Formula  Space group  Case  observed  Functional  Work function [eV]
(141) Mn$_{2}$FeB$_{4}$ surface  Immm  -  -  r2SCAN  4.29
(10$\bar{2}$) NiPd$_{3}$Si$_{4}$ surface  P2$_{1}$/m  no spin  -  r2SCAN  4.75
yttrium hexaboride (YB$_{6}$)  Pm$\bar{3}$m  (100) face  YB6 (Pm-3m): work function 2.22 eV (Richardson work function, thermionic emission)  r2SCAN  4.51
(110) WFeGe surface  F$\bar{4}$3m  no spin  -  r2SCAN  4.62
(130) SrHf$_{3}$S$_{6}$ surface  C2/m  -  -  r²SCAN+rVV10  3.82
Sr2PtAu  Fm-3m  (211) surface  -  r²SCAN+rVV10  2.50
(211) RuPtAl$_{2}$ surface  P4/mmm  -  -  r2SCAN  4.58
(110) SrOs$_{3}$RhB$_{4}$ surface  P$\bar{1}$  -  -  r2SCAN  2.69
thallium monosulfide (TlS)  Fm$\bar{3}$m  (210) face  -  PBEsol  4.25
(110) PbTe$_{3}$ surface  P4/mmm  -  -  r²SCAN+rVV10  4.60
(0001) LiSiC surface  P$\bar{3}$m1  -  -  r2SCAN  2.80
NaSc2S3  P-3m1  (01-12) surface  -  r²SCAN+rVV10  3.15